surface-hydroxylated anatase TiO2(001) (4.7 OH_t/nm²), Ti atom (in Br2HOTi; bonded to O and 2 Br, and to 2 O of the surface) of the adsorbed product of the step O-TiBr3* + H2O → O-TiBr2(OH)* + HBr (earlier: TiBr4 binds at O-H and loses Br as HBr), adsorbed at a surface density of 0.78 × 10¹⁴ per cm² by PBEsol ΔSCF on r2SCAN+rVV10 geometries (remark: its lab check passed, but had no case like this; the real surface's full reconstruction is left out; the product may have lower forms; less sure for a transition metal in a compound) -> XPS chemical shift of Ti 2p3/2 from the substrate component -0.56 eV
clean TiN(100), surface Ti atom (bonded to 5 N, and to C of the adsorbate; 0.1 Å above the adsorbate-free surface's top heavy atom) beside the adsorbed product of the step GaMe3 → GaMe2* + Me*, adsorbed at a surface density of 0.86 × 10¹⁴ per cm² by r2SCAN ΔSCF on r2SCAN+rVV10 geometries (remark: its lab check passed, but had no case like this; the program warned about the relaxation's electronic state; the product may have lower forms) -> XPS chemical shift of Ti 2p3/2 from the substrate component 0.42 eV, initial-state contribution to the substrate-referenced titanium 2p3/2 binding-energy shift 0.37 eV, core-hole screening contribution to the Ti 2p3/2 BE shift relative to the substrate signal 0.05 eV